DFT results

* oxygen vacancy (V_O) in amorphous indium gallium zinc oxide with In:Ga:Zn = 10:1:1, structure 1, 177 atoms per cell: HSE06 (relaxed in HSE06) (remark: a learned potential made the glass; not checked against measurements; the highest saddle's energy is only estimated; a lower path may be missing) long-range migration barrier from the deepest site (charge +2) 1.77 eV
* reaction MoBr* + H* → Mo* + HBr* on Mo/Si-terminated tetragonal MoSi2(110): harmonic transition-state theory on rev-vdW-DF2 (remark: this method missed its lab check on barriers; a lower path, on which other bonds change too, may exist) log10 of the forward rate constant in s⁻¹ (200 °C, per site at unit coverages) -8.7, log10 of the forward rate constant in s⁻¹ (300 °C, per site at unit coverages) -4.9, log10 of the forward rate constant in s⁻¹ (400 °C, per site at unit coverages) -2.3, log10 of the backward rate constant in s⁻¹ (300 °C, per site at unit coverages) 11.4
* hafnium silicate (I4$_{1}$/amd, No. 141), vanadium replacing hafnium, spin-polarized, total moment 2 μB at charge state -1 and 3 μB at charge state -2: HISS (remark: such barriers missed their lab check, and real ones can be far lower) Marcus capture barrier (electron capture at charge -1) 0.30 eV
* aqueous-phase scission of the Si-N linkage of the cluster Si(NHSiH$_{3}$)$_{2}$(NH$_{2}$)-NH$_{2}$ (model for Si3N4) by HO$_{2}$⁻, keeping the anion's O-O bond unbroken, 3 additional explicit water molecules, 1 M etchant, associative mechanism: r²SCAN-D4/SMD//B3LYP-D4 (remark: this method missed its lab check) Gibbs energy of the reactant complex relative to the separated reactants (25 °C) 13.9 kJ/mol, Gibbs energy of the first transition state relative to the separated reactants (Si-O forms, 25 °C) 33.7 kJ/mol, Gibbs energy of the first intermediate relative to the separated reactants (adduct, 25 °C) 20.5 kJ/mol, Gibbs energy of the second transition state relative to the separated reactants (H transfer, 25 °C) 25.5 kJ/mol, Gibbs energy of the second intermediate relative to the separated reactants (adduct, 25 °C) 3.9 kJ/mol, Gibbs energy of the third intermediate relative to the separated reactants (adduct, 25 °C) 8.5 kJ/mol
* N vacancy near the h-BN/monolayer WSe$_{2}$ interface, 1.9 Å into the h-BN from interface 1, at a site bonded to 3 B: HSE06+D3(BJ) (remark: one site in one model; includes a wider rearrangement of the stack; not converged with the cell's size; this method missed its lab check) transition level above valence band of monolayer WSe2 (+1/0) 1.67 eV, transition level below conduction band of monolayer WSe2 (+1/0) 0.08 eV, transition level above valence band of h-BN (+1/0) 3.19 eV, transition level below conduction band of h-BN (+1/0) 2.33 eV
* reaction AlH(CH3)2* → Al(CH3)2* + H* on Al-terminated γ-TiAl(110) precovered with 7.3 I per nm², supercell area of 1.37 nm²: rev-vdW-DF2 (remark: this method puts whole depositions too far uphill; the surface itself rearranges; the layer rearranges into a lower form than its reference; an adsorbed state may be short-lived; the layer has a lower arrangement that the search missed; the search may have missed a lower arrangement of the layer; may include a further rebuilding of the surface) reaction energy (each species adsorbed separately) -0.91 eV
* monoclinic ZrO2 (P21/c), Cl on O's site next to Ga on Zr's site, charge -1, spin 1/2, on the O site with 3 Zr at a mean 2.09 Å, about C1 symmetry, nucleus: Ga with 5 O at 1.90 to 2.11 Å and 1 Cl at 2.34 Å, part of the defect, 4.63 Å from the atom with the most spin: HSE06 (remark: this charge is never the stable one; the isotropic part lacks core polarization) isotropic ⁶⁹Ga hyperfine coupling a 1.61 MHz, axial ⁶⁹Ga hyperfine coupling b (A∥ = a + 2b) -0.09 MHz
* a Ga vacancy near the interface of pseudomorphic Al0.5Ga0.5N on GaN(0001), 1.6 Å into the Al0.5Ga0.5N from interface 1, the Ga face, (0001), of GaN against Al0.5Ga0.5N, at a site bonded to 4 N: r2SCAN (remark: one site in one model; one charge is only metastable; the defect moves or rebonds away from this site; the same calculation in HSE06 missed its lab check) transition level above valence band of GaN (+3/0) -0.03 eV
* rhodium (Fm$\bar{3}$m, No. 225), Sc substituting for Rh at the unstable stacking fault for 1/6[11$\bar{2}$] slip on (111): PBEsol on r²SCAN geometries (remark: not checked against measurements) segregation energy (on the site near the fault that is lowest in r2SCAN, but not in this method, negative if bound) -0.111 eV
* an O vacancy in amorphous In-Sn-Zn oxide (In:Sn:Zn = 3:1:2), Fermi level at the conduction band minimum, against ½O2: HISS (remark: a learned potential made the glass; not checked against measurements; some of its traps are shallow in r2SCAN, and may ionise in a larger cell; at some sites another trap is over 1 eV lower) standard deviation over sites of the formation energy (charge 0) 0.43 eV
* the reaction CH3CH2I* → CH3CHI* + H* on Ir(111) precovered with 2.5 Me-amd per nm², 1.61 nm² cell, Me-amd: N,N'-dimethylacetamidinate: harmonic transition-state theory on RPBE//rev-vdW-DF2 (remark: any barrier to entering the layer is left out) log10 of the reaction probability per collision from the gas (300 °C, if the layer doesn't block it) -23.3
* aqueous cleavage of the Zn-O bond of Zn(OH)(H2O)2-OIn(OH)2(H2O) (a cluster model of an oxide of In, Ga, Zn or Sn, such as IGZO or ITO) by water, +3 explicit H2O, pure H2O, hydrolysis: r²SCAN-D4/SMD//B3LYP-D4 (remark: this method missed its lab check; the metal has fewer neighbors than in many solids, so may react far more easily than its film; the metal may hold too few waters; ωB97M-V's barriers on metals are below measured ones; forms with a further bridge, which can be much lower, were left out) Gibbs energy barrier at 25 °C (largest rise from the reactants or any minimum reached first) 38.2 kJ/mol, log10 of the Eyring rate per bond in s⁻¹ (25 °C, in pure water) 6.1
* HNMe2 adsorbed on fluorinated α-Al2O3(0001), with 5.1 terminal F and 5.1 bridging F per nm², 0.73 intact molecules per nm²: r²SCAN+rVV10 (remark: not checked against measurements; a bond of the surface opens) adsorption energy (negative if bound) -1.95 eV
* RuAl(110) (Al/Ru termination) with an N,N'-dimethylacetamidinate adlayer, 1.01 nm² cell, Me-amd: N,N'-dimethylacetamidinate: optB88-vdW//rev-vdW-DF2 (remark: not checked against measurements) mean formation energy per adsorbate (1.0 per nm², against CH4(g), NH3(g) and H2(g)) 2.71 eV, mean formation energy per adsorbate (2.0 per nm², against CH4(g), NH3(g) and H2(g)) 2.63 eV, mean formation energy per adsorbate (3.0 per nm², against CH4(g), NH3(g) and H2(g)) 2.79 eV, mean formation energy per adsorbate (3.9 per nm², against CH4(g), NH3(g) and H2(g)) 3.04 eV
* dissociation of adsorbed CH into C and H adatoms on the Al-terminated NiAl(100) surface: rev-vdW-DF2 (remark: not checked against measurements) reaction energy (each species adsorbed separately) -0.13 eV
* monoclinic hafnium oxide, Si$_{\mathrm{Hf}}$–Sr$_{\mathrm{Hf}}$ pair, q = -2: r2SCAN Bader charge of O (one atom 3.6 Å from the defect's centre) -1.34 e, Bader charge of O (one atom 3.7 Å from the defect's centre) -1.33 e, Bader charge of O (one atom 3.8 Å from the defect's centre) -1.29 e, Bader charge of Hf (one atom 3.8 Å from the defect's centre) 2.61 e, Bader charge of O (one atom 3.9 Å from the defect's centre) -1.35 e, Bader charge of O (one atom 4.1 Å from the defect's centre) -1.31 e
* HZO (Pc, No. 7), Sc$_{\mathrm{Hf}}$–Sc$_{\mathrm{Hf}}$ pair, polar orthorhombic phase, Hf and Zr in alternate (001) planes, charge -1, spin 1/2, about C1 symmetry, nucleus: Sc with 7 O at 2.06 to 2.30 Å, part of the defect, 2.25 Å from the atom with the most spin: DD-PBE0 on HSE06 geometries (remark: transition-metal guests' couplings missed their lab check; this charge is never the stable one) isotropic ⁴⁵Sc hyperfine coupling a -10.8 MHz, axial ⁴⁵Sc hyperfine coupling b (A∥ = a + 2b) 0.50 MHz
* amorphous In-Zn oxide (In:Zn = 5:1), O atom (bonded to 4 In; 3.56 Å from the defect) at interstitial H (charge -1; as a hydroxyl; nearest metals Zn at 2.4 Å, In at 2.6 Å, In at 2.6 Å, In at 2.7 Å and In at 2.9 Å): r2SCAN (remark: not checked against measurements; a learned potential made the glass; metals trap two of the electrons, and in HSE06 such forms are almost never as stable as charge +1; includes a lasting rearrangement of the glass; without the cell's charged background, about 0.2 eV higher per unit of positive charge; with the core hole its sign may differ) initial-state O 1s binding-energy shift (relative to its element's mean in the defect-free film) -0.14 eV, initial-state O 1s binding-energy shift (relative to the same atom without the defect) -0.23 eV
* B1 magnesium oxide, Ga$_{\mathrm{Mg}}$–V$_{\mathrm{Mg}}$ pair, charge 0, spin 1/2, about Cs symmetry, nucleus: Mg with 6 O at 2.01 to 2.23 Å, 2.23 Å from the atom with the most spin: DD-PBE0 on HSE06 geometries (remark: HSE06, which gave the structure, may spread the hole too far) quadrupole coupling eQVzz/h of ²⁵Mg 6.83 MHz, net spin on the atom (in its Voronoi cell) 0.010 electrons
* amorphous In-Zn oxide (In:Zn = 2:1), O atom (bonded to 2 In and 2 Zn; 2.99 Å from the defect) at two interstitial H from a split H2 (charge 0; as one H on metal and a hydroxyl; the metals nearest to either H are Zn at 1.6 Å, Zn at 1.7 Å, In at 2.6 Å, Zn at 2.6 Å and In at 2.6 Å): r2SCAN (remark: not checked against measurements; a learned potential made the glass; with the core hole its sign may differ) initial-state O 1s binding-energy shift (relative to its element's mean in the defect-free film) -0.07 eV, initial-state O 1s binding-energy shift (relative to the same atom without the defect) 0.04 eV
* V_O + N near the interface of a-SiO$_{2}$ on a-InGaZnO$_{4}$ (model 2), within non-crystalline InGaZnO$_{4}$, 0.5 Å from interface no. 1: TASK (remark: one site in one model; shallow levels aren't counted; the passivant doesn't stay bonded at the defect; includes a wider rearrangement of the stack; a more oxidized form may be more stable; a charge that is stable in HSE06 wasn't tried in r2SCAN) stable charge with the Fermi level at the VBM of amorphous InGaZnO4 5 e
* amorphous In-Ga mixed oxide with a molar In-to-Ga ratio of 1:5, Ga atom (bonded to 5 O; 3.40 Å from the defect) at interstitial H (charge -1; as a hydroxyl; nearest metals Ga at 2.3 Å, Ga at 2.8 Å, Ga at 2.8 Å, Ga at 2.8 Å and Ga at 3.2 Å): LAK on r²SCAN geometries (remark: such values missed their lab check; a learned potential made the glass; the structure isn't a minimum in HSE06; metals trap two of the electrons, and in HSE06 such forms are almost never as stable as charge +1) quadrupole coupling C_Q of ⁷¹Ga 15.3 MHz
* anatase TiO2 with 2 Ga for Ti and 1 Mo for Ti in 16 formula units, lowest arrangement found, stress-free: PBEsol (remark: the same calculation in r2SCAN+rVV10 missed its lab check; these methods wrongly put other TiO2 phases below rutile) energy relative to the rutile phase -24.3 meV per formula unit
* H$_{2}$ dissociation (H$_{2}$* → 2 H*) on Ru(0001) with 5.9 preadsorbed CO per nm², supercell area of 1.02 nm²: r²SCAN+rVV10//rev-vdW-DF2 (remark: not checked against measurements) reaction energy (each species adsorbed separately) -0.72 eV